{"compound": "ZnHgSeTe", "space_group": "#156", "system": "biaxially strained by +3% in the (001) plane, cell otherwise fixed", "method": "DFT (r2SCAN)", "remark": "without LO-TO splitting", "highest optical phonon frequency at Γ [1/cm]": 204}